DFT results

Formula	Space group	System	Theory	Remark	Result
marcasite FeTe₂	Pnnm, no. 58	-	DFT-LDA	-	electronic density of states near the Fermi level (within about 0.2 eV) 0.173 states/eV per atom
monoclinic calcium antimonide (CaSb₂)	P2₁/m, no. 11	(010) surface plane, 4.3 Å thin film	DFT (r2SCAN)	-	electronic density of states near the Fermi level (within about 0.2 eV) 0.958 states/eV per atom
hexagonal ScCu₂N₂I	P6̄m2, no. 187	(112̄0) surface plane, 4.8 Å thin film	DFT (r2SCAN)	-	electronic density of states near the Fermi level (within about 0.2 eV) 0.783 states/eV per atom
AlNb2	P63/mmc	(11-20) surface, 7.0 Å film	DFT (PBEsol)	-	electronic density of states near the Fermi level (within about 0.2 eV) 0.941 states/eV per atom
L10 AuCu	P4/mmm, no. 123	(110) surface plane, 10.1 Å thin film	DFT (PBE)	-	electronic density of states near the Fermi level (within about 0.2 eV) 0.301 states/eV per atom
orthorhombic palladium nickel silicide (Pd₄Ni₂Si₃)	Amm2, no. 38	(010) surface plane, 5.3 Å thin film	DFT (PBEsol)	-	electronic density of states near the Fermi level (within about 0.2 eV) 0.360 states/eV per atom
hexagonal ReB2	P63/mmc	-	DFT (PBE)	-	electronic density of states near the Fermi level (within about 0.2 eV) 0.217 states/eV per atom
trigonal CuGaOS	P3m1, no. 156	-	revPBE	-	electronic density of states near the Fermi level (within about 0.2 eV) 0.309 states/eV per atom
tetragonal intermetallic FeCu	P4/mmm, no. 123	(110) surface plane, 5.2 Å thin film	LDA (VWN)	-	electronic density of states near the Fermi level (within about 0.2 eV) 1.144 states/eV per atom; spin polarization around the Fermi energy -69.56 %; largest single-site spin moment (m_max) 2.807 μ_B
MnCoNi2	Pmmm	(110) surface, 4.1 Å film	DFT (PBEsol)	not the ground state; doubtful	electronic density of states near the Fermi level (within about 0.2 eV) 1.280 states/eV per atom; spin polarization around the Fermi energy -59.14 %; largest single-site spin moment (m_max) 3.400 μ_B
orthorhombic cobalt nickel silicide (CoNi₂Si₆)	Immm, no. 71	(001) surface plane, 5.7 Å thin film	DFT-LDA	-	electronic density of states near the Fermi level (within about 0.2 eV) 0.553 states/eV per atom
hexagonal close-packed Ni	-	(0001) surface plane, 16.1 Å thin film	WC	-	electronic density of states near the Fermi level (within about 0.2 eV) 1.984 states/eV per atom; spin polarization around the Fermi energy -82.66 %; largest single-site spin moment (m_max) 0.692 μ_B